First-principles data

With GGA-PBE, we obtain for Ga2LaGe2 (space group I4/mmm) a calculated density of 6.40 g/cm3, a decomposition energy (negative if stable) of 111 meV/atom, a cohesive energy per atom of 3.74 eV/atom and a density of states at the Fermi level of 0.54 per eV per atom.
With r2SCAN+U+rVV10, we obtain for WMoCl6 (space group C2) a calculated density of 4.22 g/cm3 and a decomposition energy (negative if stable) of 0 meV/atom.
With r²SCAN, we obtain for Ni3Sr2Sb2O12 (space group C2/m) a calculated density of 5.22 g/cm3, a decomposition energy (negative if stable) of 22 meV/atom and a cohesive energy per atom of 4.74 eV/atom.
Calculations on Ni2LaSbO6 (space group C2/m) with r2SCAN+rVV10 yield a calculated density of 5.91 g/cm3, a decomposition energy (negative if stable) of 61 meV/atom and a cohesive energy per atom of 5.40 eV/atom.
Calculations on Nb6SnSb (space group Pm-3) with GGA-PBE yield a calculated density of 8.86 g/cm3, a decomposition energy (negative if stable) of -2 meV/atom, a cohesive energy per atom of 6.21 eV/atom and a density of states at the Fermi level of 1.20 per eV per atom.
Calculations on AlSrSiH (space group P3m1) with r2SCAN+rVV10 yield a calculated density of 3.15 g/cm3, a decomposition energy (negative if stable) of -57 meV/atom and a cohesive energy per atom of 3.75 eV/atom.
With r2SCAN+rVV10, we obtain for SrRa7O8 (space group P4/mmm) a calculated density of 8.33 g/cm3, a decomposition energy (negative if stable) of 31 meV/atom and a cohesive energy per atom of 4.91 eV/atom.
With r²SCAN, we obtain for NbGeSb (space group P4/nmm) a calculated density of 8.31 g/cm3, a decomposition energy (negative if stable) of -47 meV/atom, a cohesive energy per atom of 4.66 eV/atom and a density of states at the Fermi level of 0.23 per eV per atom.
Calculations on Ta2SrO6 (space group P-31m) with r²SCAN yield a calculated density of 6.98 g/cm3, a decomposition energy (negative if stable) of 36 meV/atom and a cohesive energy per atom of 7.12 eV/atom.
With r²SCAN, we obtain for Os4EuNaP4 (space group Cmmm) a calculated density of 10.59 g/cm3, a cohesive energy per atom of 5.53 eV/atom and a density of states at the Fermi level of 0.42 per eV per atom.
With r2SCAN+rVV10, we obtain for KNaPb2Se3 (space group P-1) a calculated density of 5.46 g/cm3 and a cohesive energy per atom of 3.24 eV/atom.
With r²SCAN, we obtain for KGd5S6 (space group P-3m1) a calculated density of 6.06 g/cm3, a decomposition energy (negative if stable) of 8 meV/atom, a cohesive energy per atom of 5.44 eV/atom and a density of states at the Fermi level of 0.39 per eV per atom.
Calculations on ordered Ba0.5Sr0.5HfTe3 (space group Pmn2_1) with r2SCAN+rVV10 yield a calculated density of 6.77 g/cm3, a decomposition energy (negative if stable) of 64 meV/atom and a cohesive energy per atom of 4.61 eV/atom.
With r2SCAN+rVV10, we obtain for VAg3S4 (space group P4_2/n) a calculated density of 4.66 g/cm3, a decomposition energy (negative if stable) of 62 meV/atom and a cohesive energy per atom of 3.75 eV/atom.
With r²SCAN, we obtain for GaAuTi (space group F-43m) a calculated density of 9.44 g/cm3, a decomposition energy (negative if stable) of 12 meV/atom and a cohesive energy per atom of 4.10 eV/atom.
With r²SCAN, we obtain for BeCeN2 (space group I-42d) a calculated density of 6.54 g/cm3, a decomposition energy (negative if stable) of 347 meV/atom and a cohesive energy per atom of 5.42 eV/atom.